monoclinic PdRuSbTe3 (Pm) | r2SCAN (remark: −3.16 eV on another face) | E_ads(OH) − E_ads(OOH) (r2SCAN) -3.41 eV